Computed values

compound  symmetry  case  method  net spin on the atom (in its Voronoi cell) [electrons]
3C-SiC  F-43m  interstitial C, 3C polytype, charge 0, spin 1, about D2d symmetry, nucleus: Si with 4 C at 1.88 to 1.90 Å, 3.05 Å from the atom with the most spin, mean of 4 alike  DD-PBE0 on HSE06 geometries  0.001